Crystal; Space group; Theory; Result
ZnIn2S4; #121; r2SCAN; "elastic constant (C11) 55.8 GPa; elastic constant (C12) 34.1 GPa; elastic constant (C13) 30.4 GPa; elastic constant (C33) 53.7 GPa; elastic constant (C44) 30.0 GPa; elastic constant (C66) 35.0 GPa"
InSiAs; #44; r²SCAN+rVV10; "elastic constant (C11) 126 GPa; elastic constant (C12) 24.8 GPa; elastic constant (C13) 47.9 GPa; elastic constant (C22) 131 GPa; elastic constant (C23) 52.1 GPa; elastic constant (C33) 110 GPa"